With r2SCAN+rVV10, we obtain for BiGaSe (space group P2₁/m, No. 11) a V/N of 30 A^3/atom.